Simulation summary

Crystal & Symmetry & System & Method & Remark & Result & experimental value \\
\hline
initially clean Cu(100) after adsorption of 11.8 Cl atoms per nm² & - & lateral cell area of 1.01 nm² & r2SCAN+rVV10 & a rebuilt layer, which a real surface needn't reach & initial mean Bader charge of surface Cu later bonded to 2 added Cl -0.02 e; average Bader charge on surface Cu atoms with 2 added Cl, after surface modification 0.29 e; average initial length of the Cu–Cu back bonds left unbroken by the modification, for surface Cu atoms that bond to 2 added Cl 2.498 Å; mean bond distance from surface Cu carrying 2 added Cl to its back-bonded Cu neighbors, intact bonds, after modification 2.529 Å & - \\
AlN & - & hydrogen diffusing interstitially, path: the lowest for long-range travel within one plane, charge +1 & DFT-PBEsol & not checked against measurements & activation energy for migration 0.65 eV & - \\
cleavage of the Al(PH3)–H bond in gas-phase AlH(PH3) & - & - & r2SCAN-D4//ωB97X-D3(BJ) & not checked against measurements & bond strength (BDE, 0 K) 2.81 eV & - \\
rearrangement of adsorbed Ta(NH3)Cl5 to adsorbed Ta(HCl)(NH2)Cl4 on the N-terminated (10-11) surface of ε-TaN & - & - & r2SCAN+rVV10//rev-vdW-DF2 & the same calculation in rev-vdW-DF2 missed its lab check; only an estimate, as no saddle converged; the top lies below the separated reactants or products & forward activation barrier from the adsorbed reactant 2.14 eV & - \\
single gas-phase pair of neutral Zn and Re atoms & - & state: lowest found, energy reference: free atoms & scalar-relativistic r2SCAN & not checked against measurements & interatomic potential energy U(r) at r = 0.8 Å 440.9 eV; interatomic potential energy U(r) at r = 0.9 Å 264.0 eV & - \\
non-crystalline SiCN hydrogenated to 39 at.% H (cell formula Si36N22C28H54) & - & reaction Si-H + HBr → Si-Br + H2 of one molecule with one Si-H bond, one site selected for low final-state energy, d(Si–H) = 1.49 Å, attacked Si with 1 H and 3 N neighbors, leaving H with 1 Si & PBE0-D3(BJ) on r2SCAN+rVV10 geometries & the glass is a bond-switching model & calculated supercell bandgap at the Γ point prior to insertion of the molecule 5.67 eV; calculated band gap E_g of the simulation cell (Γ point, pre-reactive complex) 5.72 eV; calculated E_g(Γ) at the transition state 4.45 eV; calculated Γ-point band gap of the product supercell 5.70 eV & - \\
reaction 5 Ta((CH3)3CN)(N(CH3)2)3(g) + 29/2 Si2Cl6(g) → Ta5Si3(s) + 5 CH3C(CH2)CH3(g) + 10 CH3NCH2(g) + 26 SiCl2(g) + 10 HCN(g) + 35 HCl(g) & - & - & RPBE//rev-vdW-DF2 & this method missed its lab check, putting depositions too far uphill & ΔE_elec of reaction 85.15 eV; reaction free energy at 200 °C with each gas at 1 bar 28.55 eV; reaction free energy at 300 °C with each gas at 1 bar 18.25 eV; reaction free energy at 400 °C with each gas at 1 bar 7.99 eV & - \\
amorphous SiOCN network in which 11% of the atoms are hydrogen (simulation cell Si40O40N18C10H14) & - & one H2O molecule & PBE0-D3(BJ) on r2SCAN+rVV10 geometries & not checked against measurements; the glass is a bond-switching model; for the intact gas, which may also react with the glass; in some cells the top is approximate, as no saddle converged & permeation energy barrier ΔE_perm (top of the easiest pathway through the glass, with the free gas as zero), median value for 5 cells 0.10 eV; activation energy for diffusion, from the most stable site to the top of the easiest path through the glass (median of 5 cells) 0.84 eV & - \\
ZnO & - & Li_Zn center & DD-RSH-CAM & a lower state may be missing; the host's gap may be too wide; this method missed its lab check & (+1/0) charge transition level above the VBM 0.76 eV; (+1/0) charge transition level below the CBM 3.18 eV; (0/-1) charge transition level above the VBM 1.38 eV; (0/-1) charge transition level below the CBM 2.56 eV & ZnO (P63mc): defect level above the valence band 800 meV (for Li, deep acceptor), defect level above the valence band 300 meV (for Li, shallow acceptor, approximate) \\
Li2In & Cmcm, orthorhombic & r²SCAN geometry, c < a < b setting & LAK + Boltzmann transport with a constant mean free path & the same calculation in r2SCAN missed its lab check & apparent charge-carrier density from the modulus of the mean Hall constant at 295 K 2.50 ×10²² cm⁻³; μ_Hall/ℓ (T = 295 K, MFP ℓ in nm) 1.63 cm² V⁻¹ s⁻¹ & - \\
the reaction CH2NC(CH3)NC* → CHNC(CH3)NC* + H* on Rh(111) & - & - & harmonic transition-state theory on r2SCAN+rVV10//rev-vdW-DF2 & the same calculation in rev-vdW-DF2 missed its lab check on barriers; the slab's lower magnetic state isn't used & log10 of the forward rate constant in s⁻¹ at 200 °C 10.6; log10 of the forward rate constant in s⁻¹ at 300 °C 11.0; log10 of the forward rate constant in s⁻¹ at 400 °C 11.4; log10 of the reverse rate coefficient in s⁻¹ per surface site at 300 °C, for unit coverages of the reacting species 6.8 & - \\
Ge-H bond cleavage in Ge(SiH3)(OH)2-H (SiGe cluster model) by aqueous HF & - & 3 additional explicit water molecules, 1 M etchant, direct pathway without adduct formation & DLPNO-CCSD(T)/CBS//B3LYP-D4 plus ωB97M-V/SMD solvation & this method missed its lab check & ΔG(separated reactants → reactant complex) at 25 °C 19.6 kJ/mol; Gibbs free energy of activation for Ge–F bond formation, Ge–H bond cleavage and H transfer at 25 °C relative to the separated reactants 132.7 kJ/mol; Gibbs free energy of the product complex relative to the separated reactants at 25 °C -14.2 kJ/mol & - \\
VN & P-6m2, hexagonal & Vac_N^{×} center, N chemical potential set to that of the pure element & RPBE on rescaled r2SCAN geometries & not checked against measurements & formation enthalpy 2.95 eV & - \\
HfSiO4 & I41/amd & As on O's site, in the growth that favours it most, with chemical potentials relative to the elements of 0 eV for As and -4.47 eV for O & r2SCAN with HSE06 band edges & not converged with the cell's size; an unsure finite-size correction; not checked against measurements & charge-state +4 formation energy (E_F at the VB maximum) -5.08 eV; charge-state +3 formation energy (E_F at the VB maximum) -3.16 eV & - \\
atomic O adsorbed on Ir(111) precovered with 1.2 (MeCp) per nm² & - & simulation cell of 1.61 nm² in the surface plane & optB88-vdW//rev-vdW-DF2 & the same calculation in rev-vdW-DF2 missed its lab check on clean surfaces; the clean surface's cell may differ in width & coverage-induced change in adsorption energy from the clean surface (positive if weaker) -0.01 eV & - \\
amorphous multicomponent oxide with In, Ga and Zn cations in a mole ratio of 1:2:1 & - & Zn atom (bonded to 4 O; to 5 O without the defect; 3.05 Å from the defect) at interstitial H (charge -1; as a hydroxyl; nearest metals Ga at 2.4 Å, In at 2.5 Å, Ga at 2.8 Å, Ga at 2.9 Å and In at 3.0 Å) & HSE06 on r2SCAN geometries & such values missed their lab check; a learned potential made the glass; it may ionize in a larger cell; metals trap two of the electrons, and in HSE06 such forms are almost never as stable as charge +1; includes a lasting rearrangement of the glass & C_Q (e²qQ/h) of ⁶⁷Zn 30.2 MHz & - \\